Simulation summary

MgHgZn4O6 [Cm] by SevenNet-l3i5 (machine-learned potential) => shear modulus (Hill average) 30.06 GPa, Young's modulus (Hill average) 82.93 GPa, highest zone-centre vibration of the computed cell 564.9 cm⁻¹, energy of mixing from MgZn2O3 and HgZn2O3 in the Cm structure 3.595 meV/atom, Poisson's ratio (Hill average) 0.379, longitudinal speed of sound in a polycrystal 5.051 km/s
orthorhombic ordered Hf₀.₅Ti₀.₅GeSi [F222, No. 22] by PET-OMat-S (machine-learned potential) => shear modulus (Hill average) 83.66 GPa, Young's modulus (Hill average) 203.9 GPa, Poisson's ratio (Hill average) 0.218, longitudinal speed of sound in a polycrystal 5.634 km/s, transverse speed of sound in a polycrystal 3.381 km/s, elastic Debye temperature 440.3 K
orthorhombic Cd₂HgSTe₂ [Imm2, No. 44] by DFT-PBEsol => shear modulus (Hill average) 14.30 GPa, Young's modulus (Hill average) 38.97 GPa, Poisson's ratio (Hill average) 0.362, longitudinal speed of sound in a polycrystal 3.216 km/s, transverse speed of sound in a polycrystal 1.495 km/s, elastic Debye temperature 159.9 K
monoclinic OsFe₂NiB₄ [Pm, No. 6] by PET-OMat-S (machine-learned potential) => shear modulus (Hill average) 110.9 GPa, Young's modulus (Hill average) 290.6 GPa, highest zone-centre vibration of the computed cell 730.0 cm⁻¹, energy of mixing from OsFe3B4 and OsNi3B4 in the Pm structure -8.170 meV/atom
monoclinic BiSbSeTe₂ [C2/m, No. 12] by PET-OMat-S+D3(BJ) (machine-learned potential) => shear modulus (Hill average) 17.87 GPa, Young's modulus (Hill average) 45.82 GPa
In2AlN3 [Cm] by PET-OMat-S (machine-learned potential) => shear modulus (Hill average) 70.17 GPa, Young's modulus (Hill average) 180.2 GPa, Poisson's ratio (Hill average) 0.284, Vickers hardness (empirical estimate) 10.60 GPa, longitudinal speed of sound in a polycrystal 6.285 km/s, transverse speed of sound in a polycrystal 3.454 km/s
trigonal Na₃Cl₂I [P3̄m1, No. 164] by PET-OMAD-S+D3(BJ) (machine-learned potential) => shear modulus (Hill average) 15.25 GPa, Young's modulus (Hill average) 38.32 GPa, elastic constant C11 46.12 GPa, elastic constant C12 15.18 GPa, elastic constant C13 18.66 GPa, elastic constant C33 38.68 GPa
hexagonal Zr₅AuSn₃ [P6₃/mcm, No. 193] by PET-OMat-S (machine-learned potential) => shear modulus (Hill average) 58.02 GPa, Young's modulus (Hill average) 147.5 GPa, elastic constant C11 199.6 GPa, elastic constant C12 76.62 GPa, elastic constant C13 58.69 GPa, elastic constant C33 181.3 GPa
monoclinic ordered Ta₀.₅Nb₀.₅C [C2/m, No. 12] by PET-OMAD-S (machine-learned potential) => shear modulus (Hill average) 146.7 GPa, Young's modulus (Hill average) 376.5 GPa, Poisson's ratio (Hill average) 0.283, longitudinal speed of sound in a polycrystal 6.567 km/s, transverse speed of sound in a polycrystal 3.610 km/s, elastic Debye temperature 538.9 K
orthorhombic ordered In₀.₆Ga₀.₄P₀.₂As₀.₈ [Imm2, No. 44] by PET-OMAD-S (machine-learned potential) => shear modulus (Hill average) 28.99 GPa, Young's modulus (Hill average) 74.75 GPa, Poisson's ratio (Hill average) 0.289, Vickers hardness (empirical estimate) 4.377 GPa, longitudinal speed of sound in a polycrystal 4.285 km/s, transverse speed of sound in a polycrystal 2.333 km/s
monoclinic MnFeAlGaF₁₀ [Cm, No. 8] by DFT-PBE => shear modulus (Hill average) 37.02 GPa, Young's modulus (Hill average) 97.83 GPa, highest zone-centre vibration of the computed cell 654.0 cm⁻¹, largest spin moment on one atom 4.081 μB, energy of mixing from MnFeGa2F10 and MnFeAl2F10 in the C2/m structure 3.674 meV/atom
rhombohedral ordered GeTe₀.₇₅S₀.₂₅ [R3m, No. 160] by DFT-PBEsol => shear modulus (Hill average) 28.82 GPa, Young's modulus (Hill average) 71.23 GPa, elastic constant C11 92.38 GPa, elastic constant C12 22.45 GPa, elastic constant C13 33.02 GPa, elastic constant C33 52.58 GPa
monoclinic Hf₂Zr₄C₃N₃ [C2/m, No. 12] by MACE-MPA-0 (machine-learned potential) => shear modulus (Hill average) 145.9 GPa, Young's modulus (Hill average) 364.0 GPa, highest zone-centre vibration of the computed cell 664.2 cm⁻¹, energy of mixing from Zr2CN and Hf2CN in the C2/m structure 7.484 meV/atom
spinel zinc orthostannate [Fd3̄m, No. 227] by MACE-MPA-0 (machine-learned potential) => shear modulus (Hill average) 48.62 GPa, Young's modulus (Hill average) 131.9 GPa, elastic constant C11 189.6 GPa, elastic constant C12 134.1 GPa, elastic constant C44 70.81 GPa, Poisson's ratio (Hill average) 0.356
monoclinic ordered Mg₀.₆Zn₀.₄O [C2/m, No. 12] by SevenNet-l3i5 (machine-learned potential) => shear modulus (Hill average) 82.18 GPa, Young's modulus (Hill average) 209.8 GPa
tetragonal Fe₂CoNi [I4̄m2, No. 119] by PET-OMat-S (machine-learned potential) => shear modulus (Hill average) 42.06 GPa, Young's modulus (Hill average) 116.2 GPa, elastic constant C11 196.6 GPa, elastic constant C12 187.9 GPa, elastic constant C13 131.3 GPa, elastic constant C33 188.9 GPa
Mg3ScAg4 [Im-3m] by PET-MAD-S 1.6 (machine-learned potential) => shear modulus (Hill average) 29.76 GPa, Young's modulus (Hill average) 78.20 GPa, highest zone-centre vibration of the computed cell 249.1 cm⁻¹, energy of mixing from ScAg and MgAg in the Pm-3m structure 33.49 meV/atom, Poisson's ratio (Hill average) 0.314, longitudinal speed of sound in a polycrystal 4.239 km/s
Ga2Al2As3Bi [Pm] by DFT-PBE (remark: doubtful) => shear modulus (Hill average) 32.63 GPa, Young's modulus (Hill average) 81.63 GPa, Poisson's ratio (Hill average) 0.251
HfSnGe2O8 [I-4m2] by DFT-PBEsol => shear modulus (Hill average) 83.38 GPa, Young's modulus (Hill average) 219.6 GPa, elastic constant C11 350.3 GPa, elastic constant C12 73.43 GPa, elastic constant C13 137.0 GPa, elastic constant C33 433.3 GPa
Ag9Ga2Sn [P-3m1] by PET-MAD-S 1.6 (machine-learned potential) => shear modulus (Hill average) 16.92 GPa, Young's modulus (Hill average) 47.24 GPa, highest zone-centre vibration of the computed cell 158.8 cm⁻¹, energy of mixing from Ag3Ga and Ag3Sn in the Pm-3m structure 8.092 meV/atom, Poisson's ratio (Hill average) 0.396, longitudinal speed of sound in a polycrystal 3.196 km/s
cubic CsRbNaScF₆ [F4̄3m, No. 216] by DFT (LDA) => shear modulus (Hill average) 30.34 GPa, Young's modulus (Hill average) 76.36 GPa, energy of mixing from Rb2NaScF6 and Cs2NaScF6 in the Fm-3m structure 3.310 meV/atom
triclinic ordered Sn₀.₂₅Ge₀.₂₅Si₀.₅O₂ [P1, No. 1] by SevenNet-l3i5 (machine-learned potential) => shear modulus (Hill average) 21.53 GPa, Young's modulus (Hill average) 40.96 GPa, highest zone-centre vibration of the computed cell 1125 cm⁻¹, energy of mixing from SnSiO4 and GeSiO4 in the P21 structure -0.682 meV/atom
Ba2OI2 [Ibam] by MACE-MPA-0 (machine-learned potential) => shear modulus (Hill average) 10.29 GPa, Young's modulus (Hill average) 26.91 GPa, Poisson's ratio (Hill average) 0.307
cubic ordered In₀.₇₅Ga₀.₂₅P [P4̄3m, No. 215] by DFT-PBE => shear modulus (Hill average) 34.84 GPa, Young's modulus (Hill average) 88.27 GPa, energy of mixing from InP and GaP in the F-43m structure 16.68 meV/atom, Poisson's ratio (Hill average) 0.267, Vickers hardness (empirical estimate) 5.262 GPa, longitudinal speed of sound in a polycrystal 4.946 km/s
rhombohedral Y₂Pt₂BiSb [R3m, No. 160] by DFT-PBE (remark: doubtful) => shear modulus (Hill average) 42.61 GPa, Young's modulus (Hill average) 110.9 GPa, elastic constant C11 149.8 GPa, elastic constant C12 64.93 GPa, elastic constant C13 63.87 GPa, elastic constant C33 151.2 GPa
monoclinic YSc₅N₆ [C2/m, No. 12] by DFT-PBE => shear modulus (Hill average) 142.3 GPa, Young's modulus (Hill average) 340.6 GPa
NbWSi4 [Cmmm] by SevenNet-0 (machine-learned potential) => shear modulus (Hill average) 61.54 GPa, Young's modulus (Hill average) 168.0 GPa, Poisson's ratio (Hill average) 0.365, longitudinal speed of sound in a polycrystal 6.221 km/s, transverse speed of sound in a polycrystal 2.872 km/s, elastic Debye temperature 395.6 K
Ga4AlAs5 [Cm] by SevenNet-0+D3(BJ) (machine-learned potential) => shear modulus (Hill average) 27.74 GPa, Young's modulus (Hill average) 73.04 GPa, elastic constant C11 107.7 GPa, elastic constant C12 48.29 GPa, elastic constant C13 43.35 GPa, elastic constant C33 111.7 GPa
monoclinic ordered Sc₀.₆Ga₀.₄N [C2/m, No. 12] by SevenNet-0 (machine-learned potential) => shear modulus (Hill average) 115.8 GPa, Young's modulus (Hill average) 293.1 GPa
Ga2Al2P3Cl3 [C2] by PET-OMat-S (machine-learned potential) => shear modulus (Hill average) 26.95 GPa, Young's modulus (Hill average) 69.32 GPa, Poisson's ratio (Hill average) 0.286, longitudinal speed of sound in a polycrystal 5.351 km/s, transverse speed of sound in a polycrystal 2.929 km/s, elastic Debye temperature 353.8 K
monoclinic ordered SnGe₀.₅Si₅.₅C [Cm, No. 8] by MACE-MPA-0 (machine-learned potential) => shear modulus (Hill average) 29.59 GPa, Young's modulus (Hill average) 77.14 GPa, highest zone-centre vibration of the computed cell 557.2 cm⁻¹, energy of mixing from Ge3Si11C2 and Sn3Si11C2 in the Cm structure 18.52 meV/atom
In2AlGaTe4 [P3m1] by MACE-MPA-0+D3(BJ) (machine-learned potential) => shear modulus (Hill average) 12.06 GPa, Young's modulus (Hill average) 30.75 GPa, highest zone-centre vibration of the computed cell 331.3 cm⁻¹, energy of mixing from InGaTe2 and InAlTe2 in the P-6m2 structure -3.012 meV/atom, Poisson's ratio (Hill average) 0.275